Calculations on Ir6RhMn [No. 123] with DFT-r2SCAN yield a states at the Fermi level of 1.00 per eV per atom.
Calculations on ordered Zr0.5Ti0.5Te2 [No. 12] with r2SCAN+rVV10 yield a states at the Fermi level per eV per atom of its element (Zr 4d) of 0.41, a states at the Fermi level per eV per atom of its element (Ti 3d) of 0.79, a states at the Fermi level per eV per atom of its element (Te 5s) of 0.005 and a states at the Fermi level per eV per atom of its element (Te 5p) of 0.15.